* CrMn₂Te₃ (C2/m): DFT (r2SCAN) density of states N(E) averaged over approximately E_F ± 0.4 eV 0.371 states/eV per atom, spin polarization near E_F -76.17 %, largest atomic spin magnetic moment 4.136 μB